DFT results

Task: estimate the r2SCAN+rVV10 result for the reaction F* + Hf(MeCp)2Me(OMe) → OMe* + Hf(MeCp)2MeF (Hf(MeCp)2Me(OMe) = methoxo(methyl)bis(methylcyclopentadienyl)hafnium) on F/NH-terminated amorphous Si₃N₄ (4.3 F nm⁻², 4.3 NH nm⁻²) (1.16 nm² cell) (remark: its edge-sharing tetrahedra may be unusually reactive; one patch of a glass that a learned potential made; the slab has a lower form).
Answer: length of the new O-Si bond in the product 1.62 Å

Q: What does r2SCAN+rVV10 give for the reaction C4H7O2* + H2O → nPrCOOH + OH* at a full inhibitor layer of butanoic acid (bound by nPrCOOH + OH* → C4H7O2* + H2O; 3.4 per nm²) on amorphous SiO₂ surface bearing 4.1 OH groups per nm² (1.45 nm² cell) (remark: one patch of a glass that a learned potential made; the slab has a lower form)?
A: The length of the new O-Si bond in the product is 1.62 Å.